Compound, Space group, System, Functional, Remark, Result
B20 manganese silicide, -, "(001) slab, 9.0 Å thick", MACE-MPA-0 (machine-learned potential), -, surface formation energy 1.97 J/m^2
monoclinic ordered Zr0.5Ti0.5SSe, #6, "freestanding sheet, 1 ML", PBE, -, work function Φ 5.41 eV
trigonal Ga2NP, #156, "(11-20) slab, 5.3 Å thick", PW91, doubtful: it includes the strain energy of another functional's geometry, surface formation energy 0.57 J/m^2
brucite MgH2O2, P-3m1, "sheet, 5 layers", optB86b-vdW, -, theoretical bandgap energy 3.00 eV
monoclinic ordered PbTe0.125S0.125Se0.75, #10, -, r2SCAN, -, crystal density 7.985 g/cm³; average distance from each atom to its closest neighbor 3.077 Å; a 7.586 Å; lattice constant b 4.384 Å; c-axis length 14.54 Å; conventional-cell β 99.96 deg
tetragonal Cd2HgSeTe2, #119, "(100) slab, 9.2 Å thick", HSEsol, -, theoretical lowest direct bandgap 1.527 eV
hexagonal ordered W0.5Mo0.5Te2, #187, "substitutional Sc on the Mo site, substitution level 1/4", rev-vdW-DF2, "doubtful: the moment doesn't fit the electron count, so bands are partly filled on this k-mesh", net magnetic moment of the simulation cell (spin only) 0.558 Bohr magnetons; largest atomic spin magnetic moment 0.108 Bohr magnetons
cubic O2PbSnSr6, #225, -, PBE+D3(BJ), -, formation energy per atom -1.69 eV per atom